Computed values

| Crystal | Symmetry | System | Theory | Remark | Result |
|---|---|---|---|---|---|
| Sc$_{2}$InGaO$_{6}$ | R3 | -3.6% equibiaxial strain in (0001) | SevenNet-l3i5 (machine-learned potential) | - | E(ε) − E(0) 31.76 meV/atom; half-trace of the in-plane stress tensor (compression negative) -12.22 GPa |
| SnSi$_{3}$C$_{4}$ | P$\bar{4}$3m | -1% equibiaxial strain in (111) | MACE-MPA-0 (machine-learned potential) | - | E(ε) − E(0) 3.169 meV/atom; half-trace of the in-plane stress tensor (compression negative) -4.383 GPa |
| beta-GaSe | P63/mmc | +2.4% biaxial strain in the (0001) plane, other dimensions held | PBE+D3(BJ) | - | E(ε) − E(0) 8.964 meV/atom; half-trace of the in-plane stress tensor (compression negative) 2.480 GPa |
| SrAuSi$_{3}$ | I4mm | +2.25% equibiaxial strain in (001) | revPBE+D3(BJ) | doubtful | E(ε) − E(0) 8.502 meV/atom |
| Si$_{11}$GeN$_{16}$ | P1 | -2% uniaxial deformation along [001] | DFT (r2SCAN) | - | E(ε) − E(0) 4.945 meV/atom; uniaxial normal stress (compression negative) -7.183 GPa |
| Au5Cu3Sn8 | C2/m | -1.5% biaxial strain in the (001) plane | MACE-MPA-0 (machine-learned potential) | - | E(ε) − E(0) 2.453 meV/atom; half-trace of the in-plane stress tensor (compression negative) -1.193 GPa |
| rock-salt tin monotelluride | - | +1.6% uniaxial deformation along [110] | DFT (LDA) | - | E(ε) − E(0) 1.143 meV/atom; uniaxial normal stress (compression negative) 0.705 GPa |
| GeSi$_{3}$O$_{8}$ | Immm | [010]–[100] shear strain: +4.5% | PET-OMat-S (machine-learned potential) | - | E(ε) − E(0) 11.52 meV/atom; τ$_{shear}$ 9.681 GPa |
| Cd$_{3}$In$_{2}$GeO$_{8}$ | Cm | +2.25% equibiaxial strain in (001) | SevenNet-0 (machine-learned potential) | - | E(ε) − E(0) 4.574 meV/atom; half-trace of the in-plane stress tensor (compression negative) 1.983 GPa |
| SnSi$_{4}$C$_{5}$ | P3m1 | +3% uniaxial deformation along [11$\bar{2}$0] | PET-OMAD-S+D3(BJ) (machine-learned potential) | - | E(ε) − E(0) 10.90 meV/atom; uniaxial normal stress (compression negative) 10.17 GPa |
| 2H-copper indium oxide | P6$_{3}$/mmc | [11$\bar{2}$0]–[0001] shear strain: +3.6% | PET-OMAD-S (machine-learned potential) | - | E(ε) − E(0) 0.874 meV/atom; τ$_{shear}$ 0.625 GPa |
| Y2ZrO5 | C2/c | +1.5% biaxial strain in the (001) plane | DFT-PBEsol | - | E(ε) − E(0) 4.950 meV/atom; half-trace of the in-plane stress tensor (compression negative) 3.840 GPa |